Computed values

formula	system	theory	remark	minimum C-Si-O angle [deg]	max. bond angle C-Si-O [deg]	angle O-Si-O [deg]
gaseous SiMe3(O2CH)⁻	doublet, anion of: (formato)trimethylsilane	ωB97X-D3(BJ)	the ion is at best metastable	90	164	71